First-principles data

Task: estimate the CCSD(T) with measured sublimation enthalpies result for the reaction 1/2 [RhCl(CO)2]2(g) + 1/6 (CH3)2NNH2(g) → Rh(s) + 1/3 HCN(g) + 2 CO(g) + HCl(g).
Answer: ΔH_rxn(298 K) 1.18 eV

Q: What does ωB97M(2) with measured sublimation enthalpies give for molybdenum growth via MoOCl3(gas) + 3/2 CH3OH(gas) → Mo(solid) + 3/2 HCHO(gas) + 1/2 O2(gas) + 3 HCl(gas) (remark: the same calculation in ωB97M-V missed its lab check)?
A: The ΔH_rxn(298 K) is 3.64 eV.

Task: estimate the ωB97M-V with measured sublimation enthalpies result for Ru(CO)5(g) = Ru(s) + 5 CO(g) (remark: this method missed its lab check).
Answer: ΔH_rxn(298 K) 1.41 eV

Q: What does ωB97M(2) with measured sublimation enthalpies give for the reaction Ir(MeCp)(chd)(g) + 63/2 O3(g) → Ir(s) + 12 CO2(g) + 63/2 O2(g) + 15/2 H2O(g) (chd: 1,3-cyclohexadiene) (remark: the same calculation in ωB97M-V missed its lab check)?
A: The ΔH_rxn(298 K) is -126.37 eV.